Within DFT-LDA, perovskite SrTiO3 with 1 Zr for Ti in 4 formula units ((110) film at 0% biaxial strain, space group P1, pseudocubic axes a ≤ b) (remark: not checked against measurements; for one orientation of the dopants; the cell is polar, so this may be a frozen ferroelectric's response; omits the quantum motion that keeps real SrTiO3 non-polar; includes local shifts around the defects) is found to have an ionic polarization from formal charges of 11.3 μC/cm². a (001) superlattice of perovskite SrTiO3 and BaZrO3 (2 and 2 cation planes in turn, stress-free, space group Pc, pseudocubic axes a ≤ b) was studied in DFT-LDA (remark: not checked against measurements; the cell is polar, so this may be a frozen ferroelectric's response; omits the quantum motion that keeps real SrTiO3 non-polar), where its ionic polarization from formal charges equals 18.2 μC/cm². perovskite CaTiO3 with 1 Ti replaced by Ta and 1 O by N in a supercell of 8 formula units (lowest-energy configuration found, zero stress, space group P1, pseudocubic axes with a ≤ b ≤ c) was studied in DFT (PBEsol) (remark: not checked against measurements; functionals disagree on how polar it is; the cell is polar, so this may be a frozen ferroelectric's response; includes local shifts around the defects), where its ionic polarization from formal charges equals 8.0 μC/cm². Within DFT (PBEsol), TiO2:Al (rutile, 2 Al_Ti + 1 V_O in 16 f.u.) (SQS, no configurational averaging, zero stress, space group: Cm, axes: ideal rutile cell, a ≤ b) (remark: not checked against measurements; the cell is polar, so this may be a frozen ferroelectric's response; undoped rutile TiO2 comes out much too soft; includes local shifts around the defects) is found to have an ionic polarization from formal charges of 3.4 μC/cm².